Crystal	Space group	System	Method	Surface formation energy [J m⁻²]
titanium diantimonide	No. 140	(211) face	r2SCAN	0.9
NaCaMgAlSi4O12	No. 5	(100) face	r2SCAN	1.9
Mg4TeSe2S	No. 121	(103) face	r2SCAN	0.6
cementite-type tricobalt carbide	-	(110) face	r2SCAN	2.2